Simulation summary

Tetrakis(dimethylamido)hafnium adsorbed on a full inhibitor layer of aniline (bound by aniline → C6H6N* + ½ H2; 3.5 per nm²), less one molecule per cell, on W(110), with half a layer of O in threefold hollows (2×1) (1.70 nm² cell) was studied in r2SCAN+rVV10, where its closest H···W contact, H of the molecule to W of the surface equals 2.92 angstrom, its precursor Hf height above the top non-hydrogen atom of the undisturbed layer equals 1.2 angstrom and its net QTAIM (Bader) charge of the adsorbed species equals 0.04 e.